Computed values

YPdP in P63/mmc, biaxially strained by +1% in the (0001) plane | PET-OMat-S (machine-learned potential) | energy relative to the unstrained cell: 2.892 meV/atom | mean in-plane stress, positive in tension: 2.421 GPa
K2AgSbO4 in I-4, biaxially strained by -2% in the (001) plane | DFT-PBEsol | lowest optical phonon at the zone centre (negative if imaginary): -45.55 cm⁻¹
LiFeZr2O6 in R3 | r²SCAN+rVV10 | largest spin moment on one atom: 4.058 μB
HfCu2 in P6/mmm, biaxially strained by +2.25% in the (0001) plane | DFT (LDA) | volume: 14.3 Å³ per atom
Li2AcGaSe3S in Cm | DFT-PBEsol (remark: without LO-TO splitting) | highest zone-center phonon frequency: 366 cm⁻¹
TiNbNi2Zn2 in P-3m1, at 20 GPa | DFT-r2SCAN | lattice constant a: 4.125 Å | lattice constant c: 4.937 Å | density: 8.878 g/cm³ | mean distance to the nearest neighbour: 2.411 Å | shortest distance from Zn to its first shell of neighbours: 2.382 Å | longest distance from Zn to its first shell of neighbours: 2.703 Å
Ni2Ga2Pb in P-3m1 | DFT-PBEsol | density of states within about 0.2 eV of the Fermi level: 0.287 states/eV per atom | shear modulus (Hill average): 29.06 GPa | Young's modulus (Hill average): 80.09 GPa | elastic constant C11: 133.8 GPa | elastic constant C12: 95.22 GPa | elastic constant C13: 77.57 GPa
Zr5TiSn2 in I4/mmm | PET-OMat-S (machine-learned potential) | volume: 21.7 Å³ per atom
Ca2TeI2 in R-3m | AK13 | hole mass (harmonic mean over directions): 0.855 m_e
InGa6P7 in Imm2, biaxially strained by +2.4% in the (001) plane | DFT-PBEsol (remark: doubtful) | static dielectric constant: 13.5
Cs6Au2IBr3 in C2 | DFT-PBEsol | volume: 47.6 Å³ per atom
alpha-ditantalum carbide in P-3m1, biaxially strained by -0.8% in the (11-20) plane | MACE-MPA-0 (machine-learned potential) (remark: without LO-TO splitting) | highest zone-center phonon frequency: 596 cm⁻¹
Cu3AsS4 in P-43m, -1% uniaxial strain along [110] | DFT (LDA) | density of states within about 0.2 eV of the Fermi level: 0.314 states/eV per atom
Ti4Ni4In2SbAs in I-4 | DFT-PBEsol | hole mass (harmonic mean over directions): 0.950 m_e | shear modulus (Hill average): 73.14 GPa | Young's modulus (Hill average): 186.9 GPa | elastic constant C11: 242.1 GPa | elastic constant C12: 86.94 GPa
RaPbSO6 in P312 | PET-MAD-S 1.6 (machine-learned potential) (remark: without LO-TO splitting) | highest zone-center phonon frequency: 692 cm⁻¹
BaSrAg4 in Immm | DFT-r2SCAN | density: 6.436 g/cm³ | mean distance to the nearest neighbour: 3.001 Å | lattice constant a: 4.796 Å | lattice constant b: 8.327 Å | lattice constant c: 8.481 Å | mean distance from the Ag site to its 3 nearest neighbours: 2.774 Å
Ga2Se2Te in I41md, biaxially strained by -4.5% in the (110) plane | r²SCANh | calculated band gap: 2.42 eV
BaRaZrSnO6 in F-43m | DFT-PBEsol | transverse speed of sound in a polycrystal: 3.512 km/s | elastic Debye temperature: 475.8 K
PdNi2Sn in P4/mmm | DFT (LDA) | formation energy: -0.31 eV per atom
Be2Zn3S4Se in I-4m2, shear strain of +2.4% between the [100] and [001] directions | r²SCAN0 | calculated band gap: 4.81 eV
LaAgOS (lanthanum silver oxysulfide) in Cmme | DFT-r2SCAN (remark: without LO-TO splitting) | highest zone-center phonon frequency: 465 cm⁻¹
MgCa4O5 in I4/m | DFT (LDA) (remark: doubtful: it includes the strain energy of another functional's geometry) | formation energy: -3.12 eV per atom
CuNi4Zn5 in P4/mmm | PBEsol+DMFT | largest lasting moment of a d shell in the paramagnet: 0.037 μB | largest instantaneous moment of a d shell: 0.905 μB | mass enhancement of the quasiparticles: 1.212
ScTiS in P4/nmm | DFT-HSE06 | formation energy: -1.35 eV per atom
BaSrSi4 in Immm | DFT-PBEsol (remark: without LO-TO splitting) | highest zone-center phonon frequency: 425 cm⁻¹
BiIn3Se6 in Pm | rVV10 | volume: 27.9 Å³ per atom
K2SnF6 (dipotassium hexafluorostannate) in P-31m | DFT-PBEsol (remark: without LO-TO splitting) | highest zone-center phonon frequency: 546 cm⁻¹
In3Ga2P2Sb3 in C2, biaxially strained by -0.8% in the (010) plane | DFT-PBEsol | lowest optical phonon at the zone centre (negative if imaginary): 56.56 cm⁻¹
CsIF in I4/mmm, same cell size and shape as CsBrF | DFT-HSE06 | mean distance to the nearest neighbour: 2.568 Å | mean distance from the I site to its 2 nearest neighbours: 2.582 Å
Pb4SiGe3 in R3m | MACE-MPA-0 (machine-learned potential) | shear modulus (Hill average): 4.54 GPa | Young's modulus (Hill average): 13.02 GPa | elastic constant C11: 43.81 GPa | elastic constant C12: 26.11 GPa | elastic constant C13: 29.18 GPa | elastic constant C33: 42.44 GPa
RbCN in Pmmn | DFT-PBEsol | formation energy: -0.23 eV per atom [lab value: RbCN (Fm-3m): formation enthalpy = -117 kJ/mol (298.15 K)]
Zr3SSe5 in P31m | HSE06+D3 | lattice constant a: 6.499 Å | lattice constant c: 6.278 Å | density: 5.066 g/cm³ | mean distance to the nearest neighbour: 2.624 Å | mean distance from Zr to its 6 nearest neighbours: 2.661 Å